Simulation summary

A surface Mo atom (bonded to 2 O and 10 Mo, and to C of the adsorbate; 1.0 Å below the adsorbate-free surface's top heavy atom; one of 2 alike) beside intact adsorbed CoCp(CO)2 on O-covered Mo(110) (0.50 ML, threefold sites, 2×1) (adsorption density 0.89 nm⁻²) was studied in RPBE ΔSCF on r2SCAN+rVV10 geometries (remark: its lab check passed, but had no case like this), where its core-level Mo 3d5/2 binding energy (from the Fermi level, calibrated to one measured line) equals 228.18 eV and its core-level Mo 3d5/2 binding-energy shift (relative to the substrate's own line) equals 0.28 eV.